Calculated properties

With DFT (PBE), we obtain for ordered Sn₀.₅Si₀.₅O₂ (Pmma, no. 51) (6 GPa) a mean electron effective mass of 0.55 m_e.